DFT results

HSE06 hybrid DFT predicts that a neutral native As interstitial in In4AlP4As (space group Cm) (simulation box of 30 atoms) has a calculated largest spacing between adjacent energy levels near the Fermi level of 0.572 eV and a calculated ε(lowest unoccupied) − ε(highest occupied) of 0.000 eV. r2SCAN meta-GGA gives Ag substituting for Li in LiSiNO (space group Pca21) (1 in 8) a calculated largest spacing between adjacent energy levels near the Fermi level of 4.069 eV and a calculated ε(lowest unoccupied) − ε(highest occupied) of 4.069 eV. HSE06@PBE predicts that ordered Sn0.5Si0.5O2 (space group Cmmm) (subjected to -1.5% equibiaxial strain parallel to (010), a {110} plane of the underlying tetragonal lattice) has a calculated largest spacing between adjacent energy levels near the Fermi level of 4.448 eV and a calculated ε(lowest unoccupied) − ε(highest occupied) of 4.448 eV. GGA-PBEsol predicts that a neutral Zn vacancy defect (site 1 of 6) in Zn6S5Se (space group P3m1) (simulation box of 36 atoms) has a calculated largest spacing between adjacent energy levels near the Fermi level of 1.711 eV and a calculated ε(lowest unoccupied) − ε(highest occupied) of 0.000 eV. HSE06@PBE predicts that Ta at the Zr position (site 1 of 2) in Zr2GeSiO8 (space group I-4) (on 1 of 4 sublattice sites) has a calculated largest spacing between adjacent energy levels near the Fermi level of 4.049 eV, a calculated ε(lowest unoccupied) − ε(highest occupied) of 1.813 eV, a net spin magnetisation per cell of 1 Bohr magnetons and a largest local spin magnetic moment μ_spin of 0.692 Bohr magnetons. WC predicts that a neutral Ga vacancy defect in InGaPAs (space group R3m) (simulation box of 28 atoms) has a calculated largest spacing between adjacent energy levels near the Fermi level of 0.334 eV and a calculated ε(lowest unoccupied) − ε(highest occupied) of 0.000 eV. HSEsol predicts that a neutral Zn vacancy (site 3 of 4) in MgCdZn4O6 (space group Cm) (36-atom cell) has a calculated largest spacing between adjacent energy levels near the Fermi level of 1.637 eV, a calculated ε(lowest unoccupied) − ε(highest occupied) of 0.000 eV, a net spin magnetisation per cell of 2 Bohr magnetons and a largest local spin magnetic moment μ_spin of 0.494 Bohr magnetons. When PdSeS (PdS2 type) is measured, the band gap is 0.65 eV. B3LYP predicts that PdSeS (space group P21/c) has a calculated largest spacing between adjacent energy levels near the Fermi level of 1.284 eV and a calculated ε(lowest unoccupied) − ε(highest occupied) of 1.284 eV. HSE06@PBE gives α-NaH2N (space group Fddd) a calculated largest spacing between adjacent energy levels near the Fermi level of 3.305 eV and a calculated ε(lowest unoccupied) − ε(highest occupied) of 3.305 eV. Experiment gives GaInO3 (β-Ga2O3 type, C2/m) a band gap of 3.3 eV (approximate). GGA-PBEsol predicts that GaInO3 (space group R32) has a calculated largest spacing between adjacent energy levels near the Fermi level of 1.594 eV and a calculated ε(lowest unoccupied) − ε(highest occupied) of 1.594 eV. HSE06@PBE gives ordered In0.5Ga0.5Se (space group P6_3mc) a calculated largest spacing between adjacent energy levels near the Fermi level of 1.065 eV and a calculated ε(lowest unoccupied) − ε(highest occupied) of 1.065 eV. PBE0 gives ordered In0.5Al0.5Sb (space group P-4m2) a calculated largest spacing between adjacent energy levels near the Fermi level of 2.160 eV and a calculated ε(lowest unoccupied) − ε(highest occupied) of 2.160 eV.